First-principles data

InGa4PSb4 (space group R3m) by HSE06 => density of states N(E) averaged over approximately E_F ± 0.2 eV 0.030 states/eV per atom